Simulation summary

amorphous-phase InGaZnO4, O atom (bonded to 1 In and 2 Ga; 3.00 Å from the defect) at interstitial H (charge -1; as a hydroxyl; nearest metals Ga at 2.5 Å, Zn at 2.7 Å, In at 3.0 Å, In at 3.2 Å and Zn at 3.6 Å)
functional: r2SCAN
remark: not checked against measurements; a learned potential made the glass; metals trap two of the electrons, and in HSE06 such forms are almost never as stable as charge +1; includes a lasting rearrangement of the glass; without the cell's charged background, about 0.2 eV higher per unit of positive charge; with the core hole its sign may differ
initial-state contribution to the O 1s binding energy shift from the average over O atoms in the defect-free film: 0.51 eV
initial-state O 1s core-level binding energy shift relative to the same atom in the defect-free structure: 0.03 eV